Simulation summary

At the r2SCAN+rVV10 level, Ba₂GePo₂S₂ (No. 11) shows a centre of gravity of the occupied Po 6p states with respect to the top of the valence band of -1.67 eV, a number of electrons in occupied 3p states per S atom of 5.0 and a centre of gravity of the occupied S 3p states with respect to the top of the valence band of -2.83 eV.
At the r2SCAN+rVV10 level, AgGaGe₂Se₆ (No. 9) shows a centre of gravity of the occupied Ge 4s states with respect to the top of the valence band of -9.58 eV, a number of electrons in occupied 4p states per Ge atom of 2.3, a number of electrons in occupied 4p states per Se atom of 4.4 and a centre of gravity of the occupied Se 4p states with respect to the top of the valence band of -2.50 eV.
According to r2SCAN meta-GGA, Ag₂BeGeS₄ (No. 82) has a centre of gravity of the occupied S 3p states with respect to the top of the valence band of -3.14 eV.
At the r2SCAN meta-GGA level, YHfCoAs₂ (No. 186) shows a centre of gravity of the occupied As 4s states with respect to the top of the valence band of -12.03 eV, a number of electrons in occupied 4p states per As atom of 3.9 and a centre of gravity of the occupied As 4p states with respect to the top of the valence band of -4.10 eV.
According to r2SCAN+rVV10, Pb5SeS4 (I4/mmm) has a centre of gravity of the occupied S 3p states with respect to the top of the valence band of -2.77 eV.
According to r2SCAN+rVV10, EuAg₂Te₂ (No. 164) has a centre of gravity of the occupied Te 5s states with respect to the top of the valence band of -12.34 eV, a number of electrons in occupied 5p states per Te atom of 4.7 and a centre of gravity of the occupied Te 5p states with respect to the top of the valence band of -3.79 eV.
At the r2SCAN+rVV10 level, YZn3Sb3 (P63/mmc) shows a centre of gravity of the occupied Sb 5p states with respect to the top of the valence band of -3.09 eV.
At the r2SCAN+rVV10 level, Mg2Ga2Te2S3 (P-3m1) shows a centre of gravity of the occupied Te 5p states with respect to the top of the valence band of -2.52 eV, a number of electrons in occupied 3p states per S atom of 5.2 and a centre of gravity of the occupied S 3p states with respect to the top of the valence band of -2.17 eV.
According to r2SCAN+rVV10, K₂SnTe₃ (No. 64) has a centre of gravity of the occupied Te 5s states with respect to the top of the valence band of -10.16 eV, a number of electrons in occupied 5p states per Te atom of 4.7 and a centre of gravity of the occupied Te 5p states with respect to the top of the valence band of -1.49 eV.
According to r2SCAN+rVV10, Tl₂PdICl₃ (No. 38) has a centre of gravity of the occupied I 5p states with respect to the top of the valence band of -1.79 eV, a number of electrons in occupied 3p states per Cl atom of 5.4 and a centre of gravity of the occupied Cl 3p states with respect to the top of the valence band of -3.07 eV.
At the r2SCAN+U+rVV10 level, NaTl₃VCl₆ (No. 166) shows a centre of gravity of the occupied Cl 3p states with respect to the top of the valence band of -3.25 eV.
According to r2SCAN+rVV10, Tl₂Y₂ZrSe₆ (No. 12) has a centre of gravity of the occupied Se 4p states with respect to the top of the valence band of -2.47 eV.
At the r2SCAN+rVV10 level, KNaTlCl₃ (No. 11) shows a centre of gravity of the occupied Cl 3p states with respect to the top of the valence band of -1.49 eV.
At the r2SCAN+rVV10 level, double perovskite Cs₂LiLuCl₆ shows a centre of gravity of the occupied Cl 3p states with respect to the top of the valence band of -1.14 eV.
According to r2SCAN meta-GGA, Cu₁₀Te₄S₁₃ (No. 8) has a centre of gravity of the occupied S 3p states with respect to the top of the valence band of -4.03 eV.
According to r2SCAN+rVV10, Rb₂CeI₄Br₂ (No. 12) has a centre of gravity of the occupied I 5p states with respect to the top of the valence band of -1.13 eV, a number of electrons in occupied 4p states per Br atom of 5.4 and a centre of gravity of the occupied Br 4p states with respect to the top of the valence band of -1.76 eV.